Computed values

We ran r2SCAN on LiInP2O7 (P21, no. 4) and found that its max. polar LO freq. is 1247 cm-1.